Simulation summary

r²SCAN gives ScZr₃ intermetallic in Pmmn a states at the Fermi level per eV per atom of its element (Sc 3d) of 0.52 and a states at the Fermi level per eV per atom of its element (Zr 4d) of 0.67.